Computed values

a slab model of the orthorhombic Pca21 ZrO<sub>2</sub> (011) surface (free-standing, 8 cation layers) (polar axis along c, 3 O replaced by NH on each surface per 38 Å² cell) was studied in r²SCAN+rVV10 (remark: not checked against measurements; includes the effect of the field from its faces' net charge), where its magnitude of the shear excess stress per face along the cell's 5.27 Å edge equals 0.42 N/m.